{"formula": "the reaction CH3NH* → CH3N* + H* on Al-terminated Al3Ti(110)", "xc": "r2SCAN+rVV10//rev-vdW-DF2", "remark": "the same calculation in rev-vdW-DF2 missed its lab check", "E_a from the adsorbed reactant [eV]": 0.93}
{"formula": "gaseous Y(nacnac)3", "case": "nacnac: N,N'-dimethyl-2,4-pentanediiminato", "xc": "PBE0-D3(BJ)", "molecular dipole [D]": 0.24, "highest occupied molecular orbital eigenvalue, ε_HOMO [eV]": -4.97, "calculated HOMO/LUMO gap, ΔE_H-L [eV]": 4.36, "ZPVE [kJ mol⁻¹]": 1521.7, "standard molar entropy at 298 K [J/(mol K)]": 879, "harmonic frequency of the strongest IR band [cm⁻¹]": 1619}